At the r2SCAN+D3(BJ) level, a neutral aluminum self-interstitial in Al₇P₂As₃Sb₂ in No. 160 (56 atoms per supercell) shows a theoretical energy of the lowest unoccupied state relative to the highest occupied state of 0.000 eV.
According to r2SCAN+rVV10, a substitutional indium impurity at the zirconium site in K₂SnZrSe₄ in No. 10 (1/4 substitution) has a theoretical energy of the lowest unoccupied state relative to the highest occupied state of 0.000 eV.
According to HSE06 hybrid DFT, neutral rhodium on the sulfur site (next to 1 Ir and 3 Rh) in IrRh₅S₈ in No. 119 (28 atoms per supercell) has a theoretical energy of the lowest unoccupied state relative to the highest occupied state of 0.000 eV.
According to CAM-B3LYP, a substitutional oxygen impurity at the fluorine site in potassium tetrafluoroargentate(III) in No. 140 (doped with 12.5% oxygen) has a theoretical energy of the lowest unoccupied state relative to the highest occupied state of 6.339 eV, a total spin moment ms of the cell of 1 Bohr magnetons and a largest local magnetic moment (spin contribution) of 0.833 Bohr magnetons.
According to TM, a substitutional antimony impurity at the selenium site in HgAl₂SeTe₃ in No. 1 (1/5 substitution) has a theoretical energy of the lowest unoccupied state relative to the highest occupied state of 0.394 eV.
According to GAM, In₅Ga₂AsSb₆ in No. 8 has a theoretical energy of the lowest unoccupied state relative to the highest occupied state of 0.000 eV.
At the HISS level, Na3VF6 in P21/c shows a theoretical energy of the lowest unoccupied state relative to the highest occupied state of 5.313 eV and a largest local magnetic moment (spin contribution) of 1.664 Bohr magnetons.
According to DFT (PBEsol), Cd4Hg2S5Se in P3m1 has a theoretical energy of the lowest unoccupied state relative to the highest occupied state of 0.015 eV.